Calculated properties

bilayer of WSSe (S-W-Se from the bottom) on WSSe (Se-W-S from the bottom) midway between AbA BcB and AbA CaC stacking, stacking listed bottom to top, anions in uppercase, symmetric dual-gate doping, electronic temperature 300 K, fixed atomic positions by DFT-LDA (remark: not checked against measurements) => electronic free energy relative to AbA BcB stacking with 3×10¹³ holes per cm² 21.16 meV per unit cell, electronic free energy relative to AbA BcB stacking with 1×10¹³ holes per cm² 20.00 meV per unit cell, electronic free energy relative to AbA BcB stacking with 0.3×10¹³ holes per cm² 19.48 meV per unit cell, electronic free energy relative to AbA BcB stacking with no carriers 19.25 meV per unit cell, electronic free energy relative to AbA BcB stacking with 0.3×10¹³ electrons per cm² 19.27 meV per unit cell, electronic free energy relative to AbA BcB stacking with 1×10¹³ electrons per cm² 19.30 meV per unit cell
bilayer of MoSSe (Se-Mo-S from the bottom) on MoSSe (S-Mo-Se from the bottom) midway between AbA BcB and AbA CaC stacking, stacking listed bottom to top, anions in uppercase, symmetric dual-gate doping, electronic temperature 300 K, fixed atomic positions by r²SCAN+rVV10 (remark: not checked against measurements) => electronic free energy relative to AbA BcB stacking with 3×10¹³ holes per cm² 13.61 meV per unit cell, electronic free energy relative to AbA BcB stacking with 1×10¹³ holes per cm² 13.41 meV per unit cell, electronic free energy relative to AbA BcB stacking with 0.3×10¹³ holes per cm² 13.29 meV per unit cell, electronic free energy relative to AbA BcB stacking with no carriers 13.23 meV per unit cell, electronic free energy relative to AbA BcB stacking with 0.3×10¹³ electrons per cm² 13.23 meV per unit cell, electronic free energy relative to AbA BcB stacking with 1×10¹³ electrons per cm² 13.23 meV per unit cell